First-principles data

With HSE06, we obtain for BaSrYTaO6 (space group I-4) a calculated electronic band gap of 5.3 eV.
With SG4, we obtain for C20H10N4O2 (space group P-1, #2) an electron band mass of 2.14 m0.
Calculations on Sn3PtSSe7 (space group Cm) with r²SCAN+SOC yield a calculated electronic band gap of 0.8 eV.
With MACE-MPA-0 (machine-learned potential), we obtain for MnAl2SnO6 (space group R3) a cell volume per atom of 10 Å3/atom.
Calculations on Sr3Mg2Ag2Bi4 (space group P-3m1, #164) (under biaxial strain of +1.2% in the (0001) plane) with PBEsol yield a cell volume per atom of 31 Å3/atom.
With r²SCAN+SOC, we obtain for L12 AgCu3 (space group Pm-3m, #221) (in the PdCu3 lattice) (remark: doubtful: the k-mesh, or the interpolation on it, may be too coarse) an average DOS within approximately ±0.2 eV of the Fermi level of 0.316 states/eV per atom and an avg. Fermi velocity vF of 9.285 10⁵ m/s.
With r2SCAN, we obtain for Y3PdNiCuIn3 (space group P-6) a formation energy per atom of -0.7 eV per atom.
Calculations on Ti8Ir (space group I4/mmm) with r2SCAN yield a cell volume per atom of 17 Å3/atom.
With PBEsol, we obtain for Ga4P3Bi (space group I-42m) a single-crystal elastic constant C13 of 50.21 GPa, a single-crystal elastic constant C33 of 109.5 GPa, a single-crystal elastic constant C44 of 54.09 GPa, a median photon energy hν for optical transitions of 3.402 eV, a νH of 0.246 and a polycrystalline P-wave velocity of 4.861 km/s.
With r2SCAN, we obtain for spinel CoNi2O4 (space group Fd-3m, #227) an average DOS within approximately ±0.4 eV of the Fermi level of 0.582 states/eV per atom, an electron spin polarization in an energy window around EF of 77.60 % and a largest single-site spin moment (m_max) of 2.394 μB.
With PBEsol, we obtain for Li10Zn4O9 (space group P4_2/nmc, #137) (under biaxial strain of +0.5% in the (001) plane) a cell volume per atom of 9 Å3/atom.
Calculations on Ru3NiSi4 (space group R3, #146) with SevenNet-0 (machine-learned potential) yield a bulk elastic modulus of 193 GPa.
Calculations on TiMoS2Te2 (space group P-6m2, #187) (under biaxial strain of +2.25% in the (0001) plane) with r²SCAN+rVV10 yield an average DOS within approximately ±0.2 eV of the Fermi level of 0.542 states/eV per atom, an electron spin polarization in an energy window around EF of 48.12 % and a largest single-site spin moment (m_max) of 0.187 μB.
Calculations on ordered Ta0.5Nb0.5As (space group Pc, #7) with PBEsol yield a calculated electronic band gap of 0.0 eV.
With PBEsol, we obtain for FeNi2Te4 (space group C2/m) a cell volume per atom of 19 Å3/atom.
Calculations on La2Pd3CuSi4 (space group P-4m2, #115) with PET-OMAD-S (machine-learned potential) yield a formation energy per atom of -0.9 eV per atom.
Calculations on Ir5Pt3Ni2 (space group Cm, #8) (Cm ordered phase, 55% dissimilar pairs) with PET-OMat-S (machine-learned potential) yield a cell volume per atom of 14 Å3/atom.
With DD-r²SCANH, we obtain for La2MoWN6 (space group R3, #146) (in the Lu2MoWN6 lattice) a threshold energy for strong absorption (10 per micrometer) of 2.178 eV, a R(589 nm) of 39.69 %, a refractive index at 589 nm of 4.366, an extinction coefficient κ (λ = 589 nm) of 0.405, a refractive index at 193 nm of 1.907 and an extinction coefficient κ (λ = 193 nm) of 1.420.
Calculations on VPt3Se4Te4 (space group P3m1, #156) (collinear AFM, moments changing sign from one (0001) plane to the next) with rVV10 yield an average DOS within approximately ±0.4 eV of the Fermi level of 0.486 states/eV per atom, a largest single-site spin moment (m_max) of 1.631 μB and a relative energy vs. FM start of 1.24 meV per V atom.
Calculations on stannite-type CuMn2InSe4 (under uniaxial strain of +1% in the [110] direction) with r2SCAN yield a magnetic moment per atom of 0.0 Bohr magnetons per atom.
Calculations on V4Mn4Co (space group I4/mmm, #139) with PBEsol yield an average DOS within approximately ±0.2 eV of the Fermi level of 0.863 states/eV per atom, an electron spin polarization in an energy window around EF of 5.55 % and a largest single-site spin moment (m_max) of 1.647 μB.
Calculations on Y2ScAlN4 (space group C2/m, #12) (under uniaxial strain of -1% in the [010] direction) with PBEsol yield an energy difference ΔE with respect to the unstrained lattice of 1.136 meV atom⁻¹ and an axial stress under uniaxial loading (tensile positive) of -3.003 GPa.
Calculations on SrSnHf2O6 (space group R3, #146) with GW (G0W0@HSE06) yield a calculated electronic band gap of 4.8 eV.
Calculations on BaVSSe2 (space group Amm2, #38) (NSP calculation) with PBEsol yield a cell length a of 5.609 Å, a lattice parameter b of 6.787 Å, a c-axis length of 11.91 Å, a ρ of 5.542 g/cm3 and an average nearest-neighbor distance ⟨dNN⟩ of 2.606 Å.